Computed values

formula	symmetry	functional	remark	direction-averaged hole mass mh (harmonic mean) [m_0]
trigonal Ba2SrTi3O9	P3m1	PBE	-	1.419
monoclinic LiNbO2S	Cc	PBEsol	doubtful	0.754